PBEsol predicts that MoCrAl (I4mm) has a density of states within about 0.4 eV of the Fermi level of 0.770 states/eV per atom.
PBEsol gives Ba₂MgInGe₂ (Pmm2) a density of states within about 0.4 eV of the Fermi level of 0.479 states/eV per atom.
revPBE gives the N_{O} defect (site 3 of 3) in BaSrNb₂O₆ (P4/mmm) (16.7% N doping) a density of states within about 0.4 eV of the Fermi level of 0.192 states/eV per atom.
PBEsol+D3 predicts that the In_{Sn} defect in Ca₂SnGe (Amm2) (12.5% In doping) has a density of states within about 0.4 eV of the Fermi level of 0.431 states/eV per atom.
PBE gives the Gaᵢ× defect in Hf₅Ga₃ (P6₃/mcm) (32-atom supercell) (remark: doubtful: the average over energy may be far from the value at the Fermi level itself, and can even change the other way) a density of states within about 0.4 eV of the Fermi level of 0.742 states/eV per atom.
r²SCAN+rVV10 gives Nb3Au (Pm-3n) a density of states within about 0.4 eV of the Fermi level of 1.143 states/eV per atom, a shear modulus (Hill average) of 68.79 GPa, a Young's modulus (Hill average) of 185.0 GPa, an elastic constant C11 of 371.4 GPa, an elastic constant C12 of 112.5 GPa and an elastic constant C44 of 43.77 GPa.
PBEsol gives the Ti_{Al}× defect (next to 8 Al and 4 Ti) in Ti₄Nb₃Al₉ (P4/mmm) (32-atom supercell) a density of states within about 0.4 eV of the Fermi level of 0.642 states/eV per atom.
PBEsol gives a neutral O vacancy (next to 1 Hf, 1 Ti and 1 V) in HfTi2VO8 (Cmmm) (24-atom cell) (remark: doubtful: the average over energy may be far from the value at the Fermi level itself, and can even change the other way) a density of states within about 0.4 eV of the Fermi level of 0.338 states/eV per atom.